Simulation summary

r²SCAN with semicore states predicts that a Ga atom (bonded to 4 O at 1.82 to 1.94 Å) in amorphous gallium-zinc oxide (2:1 Ga:Zn) (defect-free, quenched sample 6) (remark: such values missed their lab check; a learned potential made the glass) has a C_Q(⁷¹Ga) of -23.6 MHz.
r²SCAN predicts that a Ga atom (bonded to 5 O; 3.66 Å from the defect) at interstitial H (charge +1; as a hydroxyl; nearest metals In at 2.7 Å, In at 2.7 Å, In at 2.7 Å, In at 3.2 Å and In at 3.2 Å) in amorphous InGaZnO_x (In/Ga/Zn molar ratio 10/1/1) (remark: such values missed their lab check; a learned potential made the glass; the structure isn't a minimum in HSE06; the sign means little, as η is near 1) has a C_Q(⁷¹Ga) of -15.5 MHz and an EFG asymmetry parameter η of 0.95.
HSE06 on r²SCAN geometries predicts that a Ga atom (bonded to 5 O; 3.42 Å from the defect) at an O vacancy (charge +2; the missing O was bonded to 2 Ga and 1 Zn; nearest metals Ga at 1.9 Å, Zn at 2.1 Å, Ga at 2.6 Å, Ga at 3.4 Å and Ga at 3.4 Å) in amorphous In-Ga-Zn oxide (In:Ga:Zn = 1:4:1) (remark: such values missed their lab check; a learned potential made the glass; includes a lasting rearrangement of the glass) has a C_Q(⁷¹Ga) of -10.9 MHz.
HSE06 on r²SCAN geometries gives a Ga atom (bonded to 4 O; 3.47 Å from the defect) at interstitial H (charge -1; as a hydroxyl; nearest metals Ga at 2.5 Å, Ga at 2.8 Å, Ga at 2.8 Å, Ga at 2.8 Å and Zn at 3.2 Å) in amorphous Ga-Zn oxide (Ga:Zn = 5:1) (remark: such values missed their lab check; a learned potential made the glass; metals trap two of the electrons) a C_Q(⁷¹Ga) of 25.1 MHz.
HSE06 on r²SCAN geometries predicts that a Ga atom (bonded to 4 O; to 5 O without the defect; 3.46 Å from the defect) at an O vacancy with one H 3.0 Å away (charge -1; as H on metal; the missing O was bonded to 3 Ga; the metals nearest to the vacant site are Ga at 1.4 Å, Ga at 1.7 Å, Ga at 2.2 Å, Ga at 3.5 Å and Ga at 3.5 Å) in amorphous indium-gallium oxide (1:5 In:Ga) (remark: such values missed their lab check; a learned potential made the glass; metals trap two of the electrons, and in HSE06 such forms are almost never as stable as charge +1; includes a lasting rearrangement of the glass) has a C_Q(⁷¹Ga) of -19.2 MHz.
LAK on r²SCAN geometries gives a Ga atom (bonded to 6 O; 3.75 Å from the defect) at an O vacancy holding one H (charge -1; as H on metal; the missing O was bonded to 3 Ga; nearest metals Ga at 1.7 Å, Ga at 1.9 Å, Ga at 2.1 Å, Ga at 3.1 Å and Ga at 3.3 Å) in amorphous form of Ga$_{2}$O$_{3}$ (remark: such values missed their lab check; a learned potential made the glass; metals trap two of the electrons; includes a lasting rearrangement of the glass; the sign means little, as η is near 1) a C_Q(⁷¹Ga) of 6.7 MHz.
LAK on r²SCAN geometries gives a Ga atom (bonded to 5 O; to 4 O without the defect; 3.74 Å from the defect) at an O vacancy (charge +2; the missing O was bonded to 2 Ga and 1 Zn; nearest metals Zn at 2.0 Å, Ga at 2.2 Å, Ga at 2.9 Å, Zn at 3.3 Å and Ga at 3.5 Å) in amorphous Ga-Zn oxide (Ga:Zn = 1:1) (remark: such values missed their lab check; a learned potential made the glass) a C_Q(⁷¹Ga) of -18.0 MHz.
r²SCAN predicts that a Ga atom (bonded to 5 O; 3.91 Å from the defect) at an O vacancy with one H 2.2 Å away (charge -1; as H on metal; the missing O was bonded to 1 In, 1 Ga and 2 Zn; the metals nearest to the vacant site are Ga at 1.7 Å, Zn at 1.8 Å, Zn at 2.3 Å, In at 2.4 Å and Zn at 2.9 Å) in amorphous InGaZnO$_{4}$ cooled from the melt at 3 K/ps (remark: such values missed their lab check; a learned potential made the glass; metals trap two of the electrons, and in HSE06 such forms are almost never as stable as charge +1) has a C_Q(⁷¹Ga) of -12.9 MHz and an EFG asymmetry parameter η of 0.73.
HSE06 on r²SCAN geometries gives a Ga atom (bonded to 5 O; 3.83 Å from the defect) at an O vacancy with one H 2.5 Å away (charge -1; as H on metal; the missing O was bonded to 2 Ga and 1 Zn; the metals nearest to the vacant site are Ga at 1.4 Å, Zn at 1.6 Å, Ga at 2.9 Å, Ga at 3.4 Å and Zn at 3.4 Å) in amorphous In-Ga-Zn oxide (In:Ga:Zn = 2:3:1) (remark: such values missed their lab check; a learned potential made the glass; metals trap two of the electrons, and in HSE06 such forms are almost never as stable as charge +1) a C_Q(⁷¹Ga) of -12.5 MHz.
r²SCAN with semicore states gives a Ga atom (bonded to 4 O at 1.83 to 1.89 Å) in amorphous InGaZnO_x (In/Ga/Zn molar ratio 3/2/1) (defect-free, quenched sample 6) (remark: such values missed their lab check; a learned potential made the glass) a C_Q(⁷¹Ga) of -19.5 MHz.
HSE06 on r²SCAN geometries gives a Ga atom (bonded to 4 O; 3.66 Å from the defect) at an O vacancy (charge 0; the missing O was bonded to 2 Ga and 1 Zn; nearest metals Ga at 1.6 Å, Ga at 1.9 Å, Zn at 2.6 Å, Ga at 3.0 Å and Ga at 3.1 Å) in amorphous InGaZnO_x (In/Ga/Zn molar ratio 1/2/1) (remark: such values missed their lab check; a learned potential made the glass) a C_Q(⁷¹Ga) of -20.1 MHz.
LAK on r²SCAN geometries gives a Ga atom (bonded to 4 O at 1.83 to 1.89 Å) (the lower in coupling of 2 such) in amorphous Ga-Zn oxide (Ga:Zn = 1:2) (defect-free, quenched sample 5) (remark: such values missed their lab check; a learned potential made the glass) a C_Q(⁷¹Ga) of -7.1 MHz.
LAK on r²SCAN geometries predicts that a Ga atom (bonded to 4 O; 3.89 Å from the defect) at interstitial H (charge -1; as H on metal; nearest metals In at 1.8 Å, In at 2.0 Å, Ga at 2.4 Å, Ga at 3.3 Å and Ga at 3.6 Å) in amorphous In-Ga oxide (In:Ga = 2:1) (remark: such values missed their lab check; a learned potential made the glass; usually not the lowest form at this charge) has a C_Q(⁷¹Ga) of 13.0 MHz.
LAK on r²SCAN geometries gives a Ga atom (bonded to 4 O at 1.82 to 1.87 Å) in amorphous In-Ga oxide (In:Ga = 1:2) (defect-free, quenched sample 8) (remark: such values missed their lab check; a learned potential made the glass; the sign means little, as η is near 1) a C_Q(⁷¹Ga) of 9.2 MHz.
r²SCAN with semicore states gives a Ga atom (bonded to 5 O at 1.85 to 2.25 Å) in amorphous In-Ga oxide (In:Ga = 1:1) (defect-free, quenched sample 5) (remark: such values missed their lab check; a learned potential made the glass) a C_Q(⁷¹Ga) of -12.9 MHz.